Computed values

crystal, space group, system, experiment, functional, remark, result
B2PN, P-4m2, -, -, MACE-MPA-0 (machine-learned potential), doubtful: it relaxed to a cell whose proportions differ from the given one's by over 8%, formation energy per atom -0.3 eV/atom
B1 SrS, -, -, -, DFT-PBE, -, Hill-averaged Poisson ratio 0.221; vL (polycrystal) 5.079 km s⁻¹; polycrystalline transverse sound velocity 3.039 km s⁻¹; Debye temperature derived from elastic moduli 329.8 K
ordered Cd0.375Hg0.375Zn0.25Se, Cmm2, +1.6% biaxial strain in the (001) plane, -, DFT-PBE, doubtful: the gap is so narrow that the bands may be crossed or inverted, calculated minimum direct band gap 0.072 eV
ordered Sc0.75Al0.125In0.125N, P2/m, +0.5% uniaxial strain along [010], -, DFT-PBE, -, calculated band gap 0.6 eV
TlAsF6, R-3, on the lattice of KAsF6, -, DFT-PBEsol, -, calculated minimum direct band gap 4.262 eV
rock-salt TaC, -, -, bulk modulus 330 GPa, DFT-PBE, -, bulk modulus 326 GPa
NbSe2, -, "2D form, +1.2% biaxial strain in its plane", -, GFN1-xTB (tight binding), -, softest optical mode frequency at q = 0 (negative if unstable) 108.8 1/cm
Tl2MnSiO5, P4/nmm, -, -, PBE+U, -, "calculated Eg sampled on the k-grid (possibly larger than the full-zone gap, set to 0 when less than 0.1 eV) 0.00 eV"
ordered Ge0.25Si0.75, Fmm2, -2% biaxial strain in the (100) plane, -, GFN1-xTB (tight binding), -, strain energy per atom 7.873 meV/atom; direction-averaged in-plane stress σip (positive for tension) -2.628 GPa
CdSiO3, C2/m, -, -, DFT-PBEsol, doubtful, hole eff. mass (directional harmonic avg.) 1.262 m_0
VReS4, -, "sheet, -1% biaxial strain in its plane", -, DFT-PBEsol, -, electron affinity (EA) 4.3 eV
beta′-NbRu, -, -, -, PBE+rVV10L, doubtful: it includes the strain energy of another functional's geometry, formation energy per atom -0.1 eV/atom
TiTaSi4, P21/m, -0.5% biaxial strain in the (001) plane, -, PET-OMAD-S (machine-learned potential), -, mean atomic volume 14 Å3/atom
ordered In0.25Ga0.75Se0.75S0.25, P3m1, -2.4% biaxial strain in the (0001) plane, -, DFT (LDA), -, calculated minimum direct band gap 1.047 eV
V2ZrTi2N5, Cm, -, -, DFT-PBE, -, mean atomic volume 10 Å3/atom
Mo3Fe3Ge2, Pmmm, -, -, DFT (LDA), -, "near-Fermi-level density of states (DOS, window half-width ≈ 0.2 eV) 0.978 states/eV per atom; near-EF spin polarization -39.99 %; largest local spin magnetic moment μ_spin 2.177 μB"